Calculated properties

| formula | theory | stretched Si-I bond length in the TS geometry (bond breaking) [angstrom] | rigid-slab imaginary frequency at the first-order saddle point, given as a positive number [cm^-1] | q$_{Bader}$(ads) at the TS [e] | ZPVE correction to the forward barrier height [eV] |
|---|---|---|---|---|---|
| the reaction SiHI3* → SiHI2* + I* on Si-terminated C54-TiSi2(111) | rev-vdW-DF2 | 2.60 | 26 | -0.15 | -0.02 |
| elementary step cyclo[C(CH$_{2}$CH$_{3}$)(SiI$_{3}$)CHCHCHCH]_ads → cyclo[C(CH$_{2}$CH$_{3}$)(SiI$_{2}$)CHCHCHCH]_ads + I_ads at the Si-terminated CoSi$_{2}$(111) surface | rev-vdW-DF2 | 2.95 | 32 | -0.14 | -0.03 |
| the reaction SiClI3* → SiClI2* + I* on Si-terminated TaSi2(10-12) | rev-vdW-DF2 | 2.77 | 25 | -0.29 | -0.01 |
| the reaction SiClI* → SiCl* + I* on Si-terminated Mo3Si(110) | rev-vdW-DF2 | 3.00 | 117 | -0.38 | -0.01 |